Computed values

[r²SCAN+rVV10] PtS3TeV (No. 156), on the lattice of SnPtS3Te: magnetic moment = 0.22 Bohr magnetons per atom